{"formula": "tetragonal zirconium titanium silicide (ZrTiSi)", "sg": "No. 129", "xc": "PBEsol+DMFT", "largest persistent d-electron local moment in the paramagnet [Bohr magnetons]": 0.188, "largest equal-time local magnetic moment of any d shell [Bohr magnetons]": 1.637, "quasiparticle mass renormalization": 1.133}
{"formula": "tetragonal intermetallic HfMn2Hg3", "sg": "No. 123", "xc": "PBEsol+DMFT", "largest persistent d-electron local moment in the paramagnet [Bohr magnetons]": 3.583, "largest equal-time local magnetic moment of any d shell [Bohr magnetons]": 3.689}
{"formula": "tetragonal intermetallic MnPd8", "sg": "No. 139", "case": "(110) biaxial strain, ε = -1%", "xc": "PBEsol+DMFT", "largest persistent d-electron local moment in the paramagnet [Bohr magnetons]": 4.168, "largest equal-time local magnetic moment of any d shell [Bohr magnetons]": 4.239}
{"formula": "monoclinic tungsten molybdenum niobium oxide (WMo2NbO8)", "sg": "No. 10", "xc": "PBEsol+DMFT", "largest persistent d-electron local moment in the paramagnet [Bohr magnetons]": 0.462, "largest equal-time local magnetic moment of any d shell [Bohr magnetons]": 1.722, "quasiparticle mass renormalization": 1.355}
{"formula": "orthorhombic intermetallic OsRhPtNi", "sg": "No. 47", "xc": "PBEsol+DMFT", "largest persistent d-electron local moment in the paramagnet [Bohr magnetons]": 0.131, "largest equal-time local magnetic moment of any d shell [Bohr magnetons]": 1.263, "quasiparticle mass renormalization": 1.168}
{"formula": "TiCo2Al2", "sg": "R3m", "case": "-3% uniaxial strain along [0001], other dimensions held", "xc": "PBEsol+DMFT", "largest persistent d-electron local moment in the paramagnet [Bohr magnetons]": 0.360, "largest equal-time local magnetic moment of any d shell [Bohr magnetons]": 1.648, "quasiparticle mass renormalization": 1.547}
{"formula": "hexagonal dimanganese phosphide", "sg": "No. 194", "xc": "PBEsol+DMFT", "largest persistent d-electron local moment in the paramagnet [Bohr magnetons]": 0.520, "largest equal-time local magnetic moment of any d shell [Bohr magnetons]": 2.040, "quasiparticle mass renormalization": 1.703}
{"formula": "trigonal chromium zirconium selenide (Cr4ZrSe8)", "sg": "No. 164", "xc": "PBEsol+DMFT", "largest persistent d-electron local moment in the paramagnet [Bohr magnetons]": 3.037, "largest equal-time local magnetic moment of any d shell [Bohr magnetons]": 3.301}
{"formula": "monoclinic nickel germanide (Ni5Ge)", "sg": "No. 12", "case": "(100) biaxial strain, ε = +1%", "xc": "PBEsol+DMFT", "largest persistent d-electron local moment in the paramagnet [Bohr magnetons]": 0.212, "largest equal-time local magnetic moment of any d shell [Bohr magnetons]": 1.023, "quasiparticle mass renormalization": 1.807}
{"formula": "orthorhombic cobalt monoboride", "sg": "No. 62", "xc": "PBEsol+DMFT", "largest persistent d-electron local moment in the paramagnet [Bohr magnetons]": 0.073, "largest equal-time local magnetic moment of any d shell [Bohr magnetons]": 1.405, "quasiparticle mass renormalization": 1.287}
{"formula": "TaCo2Ni", "sg": "I-4m2", "xc": "PBEsol+DMFT", "largest persistent d-electron local moment in the paramagnet [Bohr magnetons]": 0.510, "largest equal-time local magnetic moment of any d shell [Bohr magnetons]": 1.494, "quasiparticle mass renormalization": 1.746}
{"formula": "TaTi2Se6", "sg": "C2/m", "xc": "PBEsol+DMFT", "largest persistent d-electron local moment in the paramagnet [Bohr magnetons]": 0.113, "largest equal-time local magnetic moment of any d shell [Bohr magnetons]": 1.494, "quasiparticle mass renormalization": 1.093}
{"formula": "tetragonal intermetallic Hf2MoCo6Al3", "sg": "No. 123", "case": "+3.6% equibiaxial strain in (001), other strain components zero", "xc": "PBEsol+DMFT", "largest persistent d-electron local moment in the paramagnet [Bohr magnetons]": 0.781, "largest equal-time local magnetic moment of any d shell [Bohr magnetons]": 1.830, "quasiparticle mass renormalization": 1.912}
{"formula": "tetragonal chromium platinum arsenide (CrPt6As)", "sg": "No. 123", "xc": "PBEsol+DMFT", "largest persistent d-electron local moment in the paramagnet [Bohr magnetons]": 3.898, "largest equal-time local magnetic moment of any d shell [Bohr magnetons]": 4.054}
{"formula": "FePt2Mn6", "sg": "C2/m", "case": "on the lattice of FePt2Ni6", "xc": "PBEsol+DMFT", "largest persistent d-electron local moment in the paramagnet [Bohr magnetons]": 2.120, "largest equal-time local magnetic moment of any d shell [Bohr magnetons]": 2.813}
{"formula": "Na3CrH6", "sg": "C2/m", "xc": "PBEsol+DMFT", "largest persistent d-electron local moment in the paramagnet [Bohr magnetons]": 3.272, "largest equal-time local magnetic moment of any d shell [Bohr magnetons]": 3.449}
{"formula": "orthorhombic intermetallic Co6Sn5Al", "sg": "No. 65", "case": "(010) biaxial strain, ε = +1.2%", "xc": "PBEsol+DMFT", "largest persistent d-electron local moment in the paramagnet [Bohr magnetons]": 0.393, "largest equal-time local magnetic moment of any d shell [Bohr magnetons]": 1.367, "quasiparticle mass renormalization": 1.710}
{"formula": "trigonal intermetallic Ta5Nb", "sg": "No. 164", "case": "-1.5% [0001] uniaxial strain", "xc": "PBEsol+DMFT", "largest persistent d-electron local moment in the paramagnet [Bohr magnetons]": 0.127, "largest equal-time local magnetic moment of any d shell [Bohr magnetons]": 1.730, "quasiparticle mass renormalization": 1.020}
{"formula": "tetrataenite (FeNi)", "xc": "PBEsol+DMFT", "largest persistent d-electron local moment in the paramagnet [Bohr magnetons]": 2.227, "largest equal-time local magnetic moment of any d shell [Bohr magnetons]": 2.581}
{"formula": "Nb2AuC", "sg": "P63/mmc", "case": "+1% biaxial strain in the (11-20) plane", "xc": "PBEsol+DMFT", "largest persistent d-electron local moment in the paramagnet [Bohr magnetons]": 0.075, "largest equal-time local magnetic moment of any d shell [Bohr magnetons]": 1.695, "quasiparticle mass renormalization": 1.076}
{"formula": "Hf2Ti2Mn3Ir", "sg": "Pmmm", "case": "+0.8% biaxial strain in the (100) plane", "xc": "PBEsol+DMFT", "largest persistent d-electron local moment in the paramagnet [Bohr magnetons]": 0.502, "largest equal-time local magnetic moment of any d shell [Bohr magnetons]": 1.955, "quasiparticle mass renormalization": 1.429}
{"formula": "monoclinic intermetallic Fe3Pd", "sg": "No. 10", "xc": "PBEsol+DMFT", "largest persistent d-electron local moment in the paramagnet [Bohr magnetons]": 2.288, "largest equal-time local magnetic moment of any d shell [Bohr magnetons]": 2.622}
{"formula": "orthorhombic manganese boride (Mn3B4)", "sg": "No. 71", "case": "(100) biaxial strain, ε = -2.4%", "xc": "PBEsol+DMFT", "largest persistent d-electron local moment in the paramagnet [Bohr magnetons]": 1.084, "largest equal-time local magnetic moment of any d shell [Bohr magnetons]": 2.133, "quasiparticle mass renormalization": 2.673}
{"formula": "monoclinic nickel tungsten selenide (NiWSe4)", "sg": "No. 13", "case": "-1.5% [100] uniaxial strain", "xc": "PBEsol+DMFT", "largest persistent d-electron local moment in the paramagnet [Bohr magnetons]": 0.198, "largest equal-time local magnetic moment of any d shell [Bohr magnetons]": 1.082, "quasiparticle mass renormalization": 1.178}
{"formula": "orthorhombic FeGe2SeTe2", "sg": "No. 71", "xc": "PBEsol+DMFT", "remark": "not the ground state", "largest persistent d-electron local moment in the paramagnet [Bohr magnetons]": 3.873, "largest equal-time local magnetic moment of any d shell [Bohr magnetons]": 3.905}
{"formula": "tetragonal tantalum chromium tungsten nitride (Ta4CrW3N4)", "sg": "No. 107", "case": "(001) biaxial strain, ε = +3%", "xc": "PBEsol+DMFT", "largest persistent d-electron local moment in the paramagnet [Bohr magnetons]": 0.110, "largest equal-time local magnetic moment of any d shell [Bohr magnetons]": 1.854, "quasiparticle mass renormalization": 1.058}
{"formula": "HfZrTi2Mn2Ru2", "sg": "P-4m2", "xc": "PBEsol+DMFT", "largest persistent d-electron local moment in the paramagnet [Bohr magnetons]": 0.534, "largest equal-time local magnetic moment of any d shell [Bohr magnetons]": 1.961, "quasiparticle mass renormalization": 1.408}
{"formula": "NiAgPt", "sg": "Imma", "case": "at 4.5 GPa", "xc": "PBEsol+DMFT", "largest persistent d-electron local moment in the paramagnet [Bohr magnetons]": 0.615, "largest equal-time local magnetic moment of any d shell [Bohr magnetons]": 1.025, "quasiparticle mass renormalization": 3.562}
{"formula": "cubic intermetallic CrGa", "sg": "No. 227", "xc": "PBEsol+DMFT", "largest persistent d-electron local moment in the paramagnet [Bohr magnetons]": 1.339, "largest equal-time local magnetic moment of any d shell [Bohr magnetons]": 2.558, "quasiparticle mass renormalization": 2.470}
{"formula": "hexagonal intermetallic LaNiSn", "sg": "No. 194", "xc": "PBEsol+DMFT", "largest persistent d-electron local moment in the paramagnet [Bohr magnetons]": 0.148, "largest equal-time local magnetic moment of any d shell [Bohr magnetons]": 1.016, "quasiparticle mass renormalization": 1.359}
{"formula": "tetragonal intermetallic Ti3Co4Al", "sg": "No. 123", "xc": "PBEsol+DMFT", "largest persistent d-electron local moment in the paramagnet [Bohr magnetons]": 0.406, "largest equal-time local magnetic moment of any d shell [Bohr magnetons]": 1.608, "quasiparticle mass renormalization": 1.649}
{"formula": "tetragonal intermetallic CrNi6Sn", "sg": "No. 123", "xc": "PBEsol+DMFT", "largest persistent d-electron local moment in the paramagnet [Bohr magnetons]": 2.178, "largest equal-time local magnetic moment of any d shell [Bohr magnetons]": 2.855}